Calculated properties

## monoclinic Ga8TaTi4Sc in No. 12, uniaxial strain ∥ [001]: -3%
PET-MAD-S 1.6 (machine-learned potential) results
volume per atom: 16 Å³/atom

## HfSn3S3Se5 in P3m1
r2SCAN+rVV10 results
theoretical lowest direct bandgap: 1.269 eV

## PbAs2S4 in Pnma
DFT-LDA results
electron effective mass m*: 0.25 mₑ

## hcp Re in P63/mmc, at 5 GPa
DFT-LDA results
mean density of states in a window of roughly ±0.2 eV centred on EF: 0.825 states/eV per atom
mean Fermi velocity ⟨vF⟩: 5.812 10⁵ m/s